DFT results

Crystal  Symmetry  System  Method  Result
Mg2Al2Te4Se  P-3m1  +1% uniaxial strain along [1-100], other dimensions held  PET-OMAD-S+D3(BJ) (machine-learned potential)  min. optical phonon freq. at Γ (imag. as negative) 31.00 cm^-1
trigonal ordered ZnS$_{0.8}$Te$_{0.2}$  P3m1, #156  -  Stillinger-Weber (force field)  min. optical phonon freq. at Γ (imag. as negative) 24.39 cm^-1
tetragonal CaPdAlSi$_2$  I$\bar{4}$m2, #119  -  HSE06 hybrid DFT  min. optical phonon freq. at Γ (imag. as negative) 91.75 cm^-1
orthorhombic Al$_4$NP$_3$  Amm2, #38  -  r2SCAN meta-GGA  min. optical phonon freq. at Γ (imag. as negative) 110.4 cm^-1
CaMg5As4  P-3m1  -4.5% biaxial strain in the (10-10) plane, other dimensions held  DFT (PBEsol)  min. optical phonon freq. at Γ (imag. as negative) 78.54 cm^-1
rhombohedral Ca$_3$Zn$_3$BiSb$_2$H$_3$  R3, #146  -  r2SCAN meta-GGA  min. optical phonon freq. at Γ (imag. as negative) 57.97 cm^-1; average electronic part of the relative permittivity 11.13; isotropically averaged refractive index n(λ → ∞) 3.336
trigonal Mg$_3$Hg$_3$S$_4$Se$_2$  P3m1, #156  same cell size and shape as Cd$_3$Hg$_3$S$_4$Se$_2$  r2SCAN meta-GGA  min. optical phonon freq. at Γ (imag. as negative) 20.34 cm^-1
cubic Fr$_2$LuAgBr$_6$  Fm$\bar{3}$m, #225  +0.75% axial strain in the [110] direction  r2SCAN meta-GGA  min. optical phonon freq. at Γ (imag. as negative) 24.10 cm^-1; average electronic part of the relative permittivity 3.429; isotropically averaged refractive index n(λ → ∞) 1.852
orthorhombic Ti$_2$CuAl$_3$  Cmmm, #65  -  HSE06 hybrid DFT  min. optical phonon freq. at Γ (imag. as negative) 133.0 cm^-1
cubic CsPd$_2$H  Fd$\bar{3}$m, #227  -  optB88-vdW  min. optical phonon freq. at Γ (imag. as negative) 63.37 cm^-1
L10 MnNi  P4/mmm, #123  -  DFT-LDA  min. optical phonon freq. at Γ (imag. as negative) 264.1 cm^-1
orthorhombic SiH$_3$I  Cmc2$_1$, #36  P = 4 GPa  HSE06+D3  min. optical phonon freq. at Γ (imag. as negative) 34.64 cm^-1
tetragonal Cr$_2$Mn$_3$Al  P4/mmm, #123  +3% (001) biaxial strain, out-of-plane dimension fixed  MACE-MPA-0 (machine-learned potential)  min. optical phonon freq. at Γ (imag. as negative) 113.0 cm^-1
trigonal In$_2$Al$_4$P$_3$As$_3$  P3m1, #156  -1% isotropic strain within the (0001) plane  PET-OMAD-S (machine-learned potential)  min. optical phonon freq. at Γ (imag. as negative) 32.42 cm^-1
rhombohedral Ni$_2$Ge$_2$STe$_3$  R3m, #160  same cell size and shape as Pb$_2$Ge$_2$STe$_3$  DFT (PBEsol)  min. optical phonon freq. at Γ (imag. as negative) -44.51 cm^-1
In3Al3Sb2As4  P3m1  -  HSE06 hybrid DFT  min. optical phonon freq. at Γ (imag. as negative) 31.32 cm^-1